Simulation summary

1. TaZrMo4 (space group F-43m): PBEsol lowest optical phonon frequency at Γ (imaginary shown as negative) 128.5 cm⁻¹